ωB97X-D3(BJ) gives gaseous HfBr(NMe2)2⁺ (singlet, cation of: bromobis(dimethylamido)hafnium) a net Hirshfeld charge on the Hf atom of 0.93 e, a net Hirshfeld charge on the Br atom of -0.10 e, a Hirshfeld charge of the most electron-rich dimethylamido ligand of 0.07 e and a highest net Hirshfeld charge of any dimethylamide ligand of 0.10 e.
RPBE on rescaled rev-vdW-DF2 geometries gives substitutional Ti at a site 2.1 Å below the Ru(0001) surface (remark: the same calculation in rev-vdW-DF2 missed its lab check on pure metals) a substitution energy of Ti for Ru relative to bulk Ti and bulk Ru of -1.45 eV and a seg. energy (ref. like site at depth 4.2 Å, negative favors this site) of -0.53 eV.
PBEsol on r2SCAN+rVV10 geometries gives perovskite SrTiO3 with 4 Ca for Sr in 8 formula units (one quasi-random cell, (001) film clamped to the lattice of SrRuO3, space group Pm, pseudocubic axes a ≤ b) (remark: not checked against measurements; for one orientation of the dopants) a mean Ti Born charge Z* parallel to a of 5.78 e, an average Z*bb(Ti) of 6.42 e, a Born effective charge along c averaged over all Ti ions of 6.83 e, a mean O Born charge Z* parallel to a of -2.78 e, an average Z*bb(O) of -2.99 e and a Born effective charge along c averaged over all O ions of -3.12 e.
harmonic transition-state theory on rev-vdW-DF2 predicts that the dissociation of adsorbed Al(C2H5)3Br into adsorbed Al(C2H5)2Br and C2H5 on the Al-terminated Al3Ta(110) surface (remark: this method missed its lab check on barriers; only an estimate, as no saddle converged) has a log10 of the forward rate coefficient in s⁻¹ at 200 °C of 8.5, a log10 of the forward rate coefficient in s⁻¹ at 300 °C of 9.3, a log10 of the forward rate coefficient in s⁻¹ at 400 °C of 9.9 and a 300 °C reverse rate constant per site at unit coverages, log10(k/s⁻¹) of 3.9.
CCSD(T)//ωB97X-D3(BJ) gives the electron-attachment-induced fragmentation of vapor-phase Ta(O)H2 into Ta(O)H⁻ and neutral H (remark: not checked against measurements; some of this molecule's thresholds have a large triples correction; spin-contaminated) a 0 K thermochemical threshold energy of 1.81 eV.
harmonic transition-state theory on RPBE//rev-vdW-DF2 gives the reaction Ti(HN(CH3)2)Cp(NH)* → TiCp(NH)* + HN(CH3)2* on N/Ti-terminated TiN(100) (remark: no saddle, as the path falls straight to the products) a log10 of the forward rate coefficient in s⁻¹ at 200 °C of 12.7, a log10 of the forward rate coefficient in s⁻¹ at 300 °C of 12.9, a log10 of the forward rate coefficient in s⁻¹ at 400 °C of 13.0 and a 300 °C reverse rate constant per site at unit coverages, log10(k/s⁻¹) of 8.7.
B2GP-PLYP-D3(BJ)//ωB97X-D3(BJ) gives the gas-phase DEA channel MnBr(CO)2 + e⁻ → MnBr(CO)⁻ + CO (remark: not checked against measurements; spin-contaminated) a 0 K thermochemical threshold energy of -0.40 eV.
LC-ωPBE-D3(BJ)/SMD//B3LYP-D4 predicts that the aqueous cleavage of the Si-N bond of SiH3-NHSiH3 (a cluster model of hydrogen-rich nitride or polysilazane) by acid hydrolysis with H3O⁺ (3 further explicit waters, etchant at 1 mol/L, associative path) (remark: this method missed its lab check) has a relative Gibbs energy of the pre-reactive complex (25 °C, separated reactants as zero) of 31.4 kJ/mol, a G(adduct intermediate) − G(separated reactants) at 25 °C of 12.8 kJ/mol and a G(product complex) − G(separated reactants) at 25 °C of -23.3 kJ/mol.
r2SCAN+rVV10//rev-vdW-DF2 gives the reaction Mo(PF3)6(g) + 9 CH3OH(g) → Mo(s) + 9 CO(g) + 6 PH3(g) + 18 HF(g) (remark: this method missed its lab check, putting depositions too far uphill) a ΔEel for the reaction of 28.87 eV, a Gibbs free energy change at 200 °C for gaseous reactants and products each at 1 bar of 9.88 eV, a Gibbs free energy change at 300 °C for gaseous reactants and products each at 1 bar of 6.52 eV and a Gibbs free energy change at 400 °C for gaseous reactants and products each at 1 bar of 3.16 eV.
r2SCAN+rVV10 gives the reaction [C5HF6O2]* + Mo(CO)6 → [C5HF6O2]Mo(CO)5* + CO at a full inhibitor layer of hexafluoroacetylacetone (enol) (bound by Hhfac + NH2* → C5HO2F6* + NH3; 1.7 per nm²) on amorphous Si3N4 film surface with NH2 and NH site densities of 4.3 and 4.3 nm⁻², respectively (1.16 nm² surface unit cell) (remark: one patch of a glass that a learned potential made; the slab has a lower form) a length of the reacting Mo–O bond in the transition-state structure of 2.72 angstrom and a length of the reacting Mo–C bond in the transition-state structure of 2.84 angstrom.
r2SCAN+rVV10 predicts that P21/c HfO2 with 3.12% of the cations replaced by Sc and 3.12% by Nb (no applied stress, one SQS realization with cell contents Hf30ScNbO64) has a cell angle beta of 99.3 deg and a volume per cation of 34.15 Å^3.
r²SCAN gives an O atom (bonded to 2 In and 1 Ga; 3.82 Å from the defect) at an O vacancy holding two H (charge 0; as two H on metals; the missing O was bonded to 3 In and 1 Ga; nearest metals Ga at 1.9 Å, In at 2.2 Å, In at 2.3 Å, In at 2.5 Å and In at 3.4 Å) in amorphous ternary oxide containing indium and gallium in a mole ratio of 2 to 1 (remark: not checked against measurements; a learned potential made the glass; with the core hole its sign may differ) an O 1s binding energy shift in the initial-state approximation, relative to the O mean in the pristine film of -0.36 eV and an O 1s BE shift (initial state only, same atom, defective minus pristine) of 0.03 eV.